monoclinic CaGe4O9 (C2), (010) plane strained biaxially by +1%
functional: PBEsol
calculated band gap: 3.1 eV

Li2GaRhO4 (P2/m), on the lattice of Li2InRhO4
functional: HSE06
calculated band gap: 3.4 eV